Computed values

crystal, symmetry, method, remark, bulk/shear modulus ratio, speed of longitudinal sound waves [km s⁻¹], transverse sound velocity [km s⁻¹], mean sound velocity vm [km s⁻¹], TD [K], glass limit of κ_lat [W m⁻¹ K⁻¹]
Al2Zn7Mg3, #166, r2SCAN, "metallic, and in good metals electrons carry most of the heat", 2.55, 4.79, 2.43, 2.72, 319, 0.83
CuBiO3, #62, r2SCAN, -, 1.29, 3.50, 2.16, 2.38, 291, 0.73
HfZnN2, #156, r2SCAN, -, 2.14, 5.89, 3.16, 3.53, 458, 1.3
clinosafflorite (CoAs2), -, r2SCAN, -, 1.35, 6.11, 3.72, 4.11, 493, 1.2
CaRuGe3, P63/mmc, r2SCAN, "metallic, and in good metals electrons carry most of the heat", 2.42, 5.06, 2.61, 2.93, 329, 0.82
Ga4Pt3RhY2, #115, r2SCAN, "metallic, and in good metals electrons carry most of the heat", 5.97, 4.08, 1.51, 1.71, 194, 0.57
AlIr4Mg2Si3, #115, r2SCAN, "metallic, and in good metals electrons carry most of the heat", 3.21, 5.06, 2.37, 2.67, 316, 0.86
Zn7Pd4La3, #12, r2SCAN, "metallic, and in good metals electrons carry most of the heat", 3.95, 3.84, 1.67, 1.89, 210, 0.56